Computed values

C on Si's site near the interface of SiO2 on the polar faces of 4H-SiC, 2.3 Å into the amorphous SiO2 from interface 2, the C face, (000-1), of 4H-SiC against SiO2, at a site bonded to 4 O by r²SCAN (remark: one site in one model; includes a wider rearrangement of the stack; involves a charge that breaks a bond of the interface's own; not converged with the cell's size; the same calculation in HSE06 missed its lab check) -> thermodynamic charge-state transition energy (0/-2) measured from the valence band top of 4H-SiC 2.19 eV